First-principles data

Ga on Ti's site in amorphous TiSi, mean over sites; DFT (r2SCAN) (remark: not checked against measurements; a learned potential made the glass; some hops differ from the host atom's; only 2 sites gave a value; sites were chosen for an easy hop of the host's atom); binding energy to a neighbouring Ti vacancy (positive if they attract): -0.39 eV
Pt_Ti in a-TiN, averaged over sites; PBEsol on r2SCAN geometries (remark: not checked against measurements; a learned potential made the glass; only 1 site gave a value; sites were chosen for an easy hop of the host's atom); binding energy to a neighbouring Ti vacancy (positive if they attract): 0.01 eV